DFT results

## Ba2SrCl6 (space group P-62m)
vdW-DF3-opt2 results
energy of formation: -2.82 eV per atom

## In4NAs2Sb (space group R3m, #160)
MS-PBEl results
remark: doubtful: it includes the strain energy of another functional's geometry
energy of formation: 0.10 eV per atom

## Sn2GeN (space group P63/mmc)
DFT-PBEsol results
energy of formation: 0.31 eV per atom

## Hg3BeTe3S (space group R3m, #160)
DFT-r2SCAN results
energy of formation: -0.27 eV per atom

## ordered W0.4Mo0.6N (space group P-6m2, #187)
DFT (LDA) results
remark: doubtful: it includes the strain energy of another functional's geometry
energy of formation: -0.86 eV per atom

## ZnRu3 (space group Imm2, #44)
DFT (LDA) results
energy of formation: 0.08 eV per atom

## IrCuS4 (space group Cmmm)
SevenNet-l3i5 (machine-learned potential) results
energy of formation: -0.01 eV per atom

## SnCu6Sr2 (space group C2/m, #12)
DFT-PBEsol results
energy of formation: -0.07 eV per atom

## Sr2ZrSnO6 (space group C2/m)
SOGGA11 results
energy of formation: -2.37 eV per atom

## Mn3Ga (space group Pmm2)
DFT-HSE06 results
energy of formation: 0.06 eV per atom

## AlIn2P2As (space group Cm, #8)
DFT-HSE06 results
remark: doubtful: it includes the strain energy of another functional's geometry
energy of formation: -0.45 eV per atom

## Si3O4 (space group Pbam)
DFT-PBEsol results
energy of formation: -2.03 eV per atom

## Sn5Se5S (space group Cm, #8)
DFT-r2SCAN results
energy of formation: -0.40 eV per atom

## Zr4C2NO (space group Imma, #74)
BEEF-vdW results
remark: doubtful: it includes the strain energy of another functional's geometry
energy of formation: -1.60 eV per atom

## RbCO (space group I4/mmm)
DFT (LDA) results
energy of formation: -0.99 eV per atom

## WTiSi2C4 (space group P3m1), P3m1 order with 10% unlike pairs
PET-OMAD-S (machine-learned potential) results
energy of formation: 0.04 eV per atom